TlSbO3 (R-3) was studied in B3LYP, where its calculated band gap equals 3.83 eV.

Within HSE06@PBE, KBiF6 (P42/mcm) is found to have a calculated band gap of 5.22 eV.

Within HSEsol, ordered HgS0.5Te0.5 (R3m, #160) is found to have a calculated band gap of 0.00 eV.

MoW2TaN4 (P3m1, #156) was studied in r2SCAN, where its calculated band gap equals 0.00 eV.

Within PBE+rVV10L, Zr3HfO8 (P4/mmm) (at 4.5 GPa) is found to have a calculated band gap of 3.41 eV.

A free-standing 2D crystal of Zr2SnHfTe8 was studied in r2SCAN, where its calculated band gap equals 0.00 eV.

FeRuAl2O6 (C2/m, #12) was studied in r2SCAN, where its calculated band gap equals 0.00 eV.

InBi (P4/mmm, #123) was studied in PBE, where its calculated band gap equals 0.00 eV.

Within revTPSS, Co2Sr3Se5Cl2 (I4/mmm, #139) is found to have a calculated band gap of 0.00 eV.

Within RPBE, RuMnVTi (P4mm, #99) is found to have a calculated band gap of 0.00 eV.

Within PBE, MnCdSSe (R3m, #160) (remark: not the ground state) is found to have a calculated band gap of 0.00 eV.

Within GW (G0W0 from PBE), Zr2HfO6 (P-3m1) is found to have a calculated band gap of 4.84 eV.

Within vdW-DF-C09, Mn2RbKO3 (R-3m, #166) (remark: not the ground state) is found to have a calculated band gap of 0.00 eV.

Within B3LYP, FeTiI6 (R3, #146) is found to have a calculated band gap of 0.00 eV.

Within PBE, MoW2Nb (P4mm, #99) is found to have a calculated band gap of 0.00 eV.

In experiments on GaP0.5As0.5 (alloy, F-43m), the band gap is 2.05 eV. Within HSE06@PBE, Ga2PAs (Pmn21) is found to have a calculated band gap of 1.96 eV.